Simulation summary

GGA-PBEsol run on rock-salt MgS [Fm-3m], +1.5% biaxial strain in the (111) plane finished: harmonic average of the effective mass of holes over crystal directions = 0.480 m_0, E(ε) − E(0) = 3.990 meV per atom, mean in-plane stress σ∥ (positive = tensile) = 2.415 GPa